{"formula": "tetragonal Zr3HfSe8", "sg": "P-4m2, tetragonal", "xc": "DFT (LDA)", "remark": "doubtful: the gap is so narrow that the bands may be inverted", "hole effective mass (harmonic mean over directions) [m_0]": 0.224}
{"formula": "monoclinic Al8Se7S", "sg": "Pm, monoclinic", "xc": "r²SCAN+D3(BJ)", "hole effective mass (harmonic mean over directions) [m_0]": 0.520}
{"formula": "monoclinic GeSi3O8", "sg": "C2, monoclinic", "case": "+2.4% biaxial strain in (001), no Poisson relaxation", "xc": "DFT-r2SCAN", "hole effective mass (harmonic mean over directions) [m_0]": 2.321}
{"formula": "rhombohedral GaInAl2O6", "sg": "R3, rhombohedral", "case": "-1% isotropic strain within the (0001) plane", "xc": "DFT-PBE", "hole effective mass (harmonic mean over directions) [m_0]": 1.701, "elastic strain energy [meV per atom]": 3.139, "mean biaxial stress (tension positive) [GPa]": -4.753}
{"formula": "berlinite-type GaPO4", "case": "-2.4% isotropic strain within the (0001) plane", "xc": "DFT (LDA)", "remark": "doubtful", "hole effective mass (harmonic mean over directions) [m_0]": 5.334}
{"formula": "Ge2Sc2Te5", "sg": "P-3m1", "xc": "rVV10", "hole effective mass (harmonic mean over directions) [m_0]": 0.804}
{"formula": "trigonal Al2Ga4P3As3", "sg": "P3m1, trigonal", "case": "uniaxially strained by -1% along [11-20]", "xc": "r²SCAN+D3(BJ)", "hole effective mass (harmonic mean over directions) [m_0]": 0.268}
{"formula": "zabuyelite (Li2CO3)", "xc": "DFT-PBE", "remark": "doubtful", "hole effective mass (harmonic mean over directions) [m_0]": 5.385}
{"formula": "trigonal AlBaSiH", "sg": "P3m1, trigonal", "case": "+0.5% isotropic strain within the (0001) plane", "xc": "DFT (LDA)", "remark": "doubtful", "hole effective mass (harmonic mean over directions) [m_0]": 0.550}
{"formula": "Ge3Sc2Se3Te3", "sg": "C2/m", "case": "-0.8% uniaxial strain along [001]", "xc": "DFT-PBE", "remark": "doubtful: the gap is so narrow that the bands may be inverted", "hole effective mass (harmonic mean over directions) [m_0]": 0.342}
{"formula": "hexagonal B2NP", "sg": "P-6m2, hexagonal", "case": "4 GPa", "xc": "r²SCAN+D3(BJ)", "hole effective mass (harmonic mean over directions) [m_0]": 0.107}
{"formula": "RbZn2BO3F2", "sg": "R32", "xc": "SCAN", "hole effective mass (harmonic mean over directions) [m_0]": 2.014}
{"formula": "monoclinic PtZrS4", "sg": "P2/m, monoclinic", "xc": "rev-vdW-DF2", "hole effective mass (harmonic mean over directions) [m_0]": 0.568}
{"formula": "orthorhombic GeZr2O6", "sg": "C222, orthorhombic", "xc": "DFT-r2SCAN", "remark": "doubtful", "hole effective mass (harmonic mean over directions) [m_0]": 3.235}
{"formula": "Sr2BiTaO6", "sg": "R-3", "xc": "LAK", "hole effective mass (harmonic mean over directions) [m_0]": 0.518}
{"formula": "triclinic ZrHf2Si3N8", "sg": "P1, triclinic", "xc": "r²SCAN+D3(BJ)-ATM", "hole effective mass (harmonic mean over directions) [m_0]": 1.615}
{"formula": "tetragonal Y2LuScO6", "sg": "I-42m, tetragonal", "xc": "DFT-PBEsol", "remark": "doubtful", "hole effective mass (harmonic mean over directions) [m_0]": 1.151}
{"formula": "Ga2Al3BN6", "sg": "P3m1", "xc": "DFT-r2SCAN", "hole effective mass (harmonic mean over directions) [m_0]": 0.678}
{"formula": "In4TeSeS2", "case": "nanosheet", "xc": "DFT-r2SCAN", "hole effective mass (harmonic mean over directions) [m_0]": 0.290}
{"formula": "GaSe", "case": "nanosheet", "xc": "DFT-PBEsol", "hole effective mass (harmonic mean over directions) [m_0]": 0.423}
{"formula": "orthorhombic TiGeSi2O8", "sg": "Imm2, orthorhombic", "case": "lattice fixed to that of SnGeSi2O8", "xc": "DFT-r2SCAN", "hole effective mass (harmonic mean over directions) [m_0]": 1.494}
{"formula": "trigonal GaInN2", "sg": "P3m1, trigonal", "xc": "DFT-r2SCAN", "hole effective mass (harmonic mean over directions) [m_0]": 0.252}
{"formula": "Sc2InAlN4", "sg": "P2/m", "case": "+3.6% shear strain between [100] and [010]", "xc": "DFT-PBEsol", "hole effective mass (harmonic mean over directions) [m_0]": 0.627, "elastic strain energy [meV per atom]": 5.835, "τ [GPa]": 4.768}
{"formula": "BiSb3S3Te3", "case": "nanosheet, biaxial strain ε_∥ = +6%", "xc": "DFT-PBE", "remark": "doubtful", "hole effective mass (harmonic mean over directions) [m_0]": 0.872}